Simulation summary

crystal	space group	system	functional	remark	result
bare Mo(110)	-	band of the antisymmetric W-F stretch of F bonded to Mo and W (the higher in wavenumber of 2 such; one mode per cell) at the reacting site before the step WF4* → WF3* + F* (earlier: WF6 dissociates at its bond to F, then the fragment gives F to the face), 1.1 nm² cell	r2SCAN+rVV10	such values missed their lab check in r2SCAN+rVV10	wave number (harmonic) 528 1/cm
hydroxylated m-HfO₂(1̄11) with 2.3 terminal and 2.3 bridging OH groups per nm²	-	band of the Hf-O stretch of O bonded to three Hf and Si (mixed with the skeletal bend at Si bonded to two Cl, two O and Si; one mode per cell) at the reacting site after the step O-H* + Si2Cl6 → O-Si(SiCl3)Cl2* + HCl (SiCl3 = trichlorosilyl), 1.3 nm² supercell	rev-vdW-DF2	such values missed their lab check in r2SCAN+rVV10; the product may have lower forms; less sure, as it couples to atoms that were held	wave number (harmonic) 439 1/cm
bare Al(111)	-	band of the skeletal bend at N bonded to two Al and two C (mixed with the symmetric Al-N stretch of N bonded to two Al and two C; one mode per cell) at the reacting site after the step SiMe3* → SiMe2* + Me* (earlier: SiMe3(NMe2) dissociates at its bond to NMe2), 1.1 nm² cell	r2SCAN+rVV10	such values missed their lab check in r2SCAN+rVV10; the product may have lower forms	wave number (harmonic) 498 1/cm; harmonic frequency ω of the deuterated analog (D for H) 433 1/cm
H–Si(100)(2×1) with one Si–H bond per dimer atom	-	band of the antisymmetric C-H stretch of CH3 bonded to O (mixed with the symmetric C-H stretch of CH3 bonded to C; 2 modes per cell) at the reacting site after the step Si-H* + Hf(MeCp)2Me(OMe) → Si-Hf(MeCp)2(OMe)* + CH4, 1.2 nm² supercell	GGA-PBEsol	the product may have lower forms	harmonic freq. (intensity-weighted avg.) 2957 1/cm
amorphous InGaZnO₄ with a surface OH density of 6.9 nm⁻²	-	band of the bend of OH bonded to Ga and In (the lower in wavenumber of 2 such; one mode per cell) at the reacting site before the step O-MoO2Cl* + H2O → O-MoO2(OH)* + HCl (earlier: MoO2Cl2 binds at O-H and loses Cl as HCl), 1.2 nm² supercell	r2SCAN+rVV10	such values missed their lab check in r2SCAN+rVV10; one small patch, and a learned potential made the glass	wave number (harmonic) 682 1/cm; harmonic frequency ω of the deuterated analog (D for H) 488 1/cm
hydroxylated α-Al₂O₃(0001) surface with 15.3 bridging OH groups per nm²	-	band of the symmetric C-H stretch of CH3 bonded to Si (2 modes per cell) at the reacting site before the step O-H* + O-SiMe2(NMe2)* → (O)2SiMe2* + HNMe2 (earlier: SiMe2(NMe2)2 binds at O-H and loses NMe2 as HNMe2), 1.4 nm² supercell	r2SCAN+rVV10	such values missed their lab check in r2SCAN+rVV10	harmonic freq. (intensity-weighted avg.) 3001 1/cm; Morse-corrected vibrational frequency 2873 1/cm; harmonic frequency ω of the deuterated analog (D for H) 2156 1/cm
4H-SiC	P63mc	Mg on Si's site, 4H polytype, charge 0, C3v symmetry, local vibrational mode: the highest of 3, mostly of atoms other than the defect's Mg, in a phonon gap	HSE06 at r2SCAN's lattice	its lab check passed, but had no case like this	harmonic frequency calculated in the 96-atom host supercell with one k-point 698 1/cm
gallium nitride (GaN)	-	S-Sc pair (S(N)–Sc(Ga)), charge +1, C3v symmetry, local vibrational mode: the 2nd highest of 2, mainly a stretch of Sc-S, in a phonon gap	PBEsol at r2SCAN's lattice	its lab check passed, but had no case like this	wave number within the harmonic approximation 377 1/cm